r2SCANh gives VFeOsAl [F-43m] a formation energy of -0.39 eV/atom.